zb-AlN:Ca,Si with Ca on 25% and Si on 25% of cation sites, σ = 0, single SQS configuration, Al₂₄Ca₁₂Si₁₂N₄₈; HSE06 on r²SCAN+rVV10 geometries (remark: not checked against measurements); VBM relative to wurtzite, aligned at the anions: 0.28 eV; conduction-band offset relative to the wurtzite phase, aligned at the anions: -0.18 eV
cubic zinc-blende ZnO with 50% of the cations substituted by Mg, σ = 0, single SQS configuration, Zn₂₄Mg₂₄O₄₈; HSE06 on r²SCAN+rVV10 geometries (remark: not checked against measurements); VBM relative to wurtzite, aligned at the anions: -0.24 eV; conduction-band offset relative to the wurtzite phase, aligned at the anions: -0.03 eV
Sc-doped layered hexagonal AlN (50% of cation sites, layers held flat), σ = 0, single SQS configuration, Al₂₄Sc₂₄N₄₈; HSE06 on r²SCAN+rVV10 geometries (remark: not checked against measurements); VBM relative to wurtzite, aligned at the anions: 0.91 eV; conduction-band offset relative to the wurtzite phase, aligned at the anions: -0.49 eV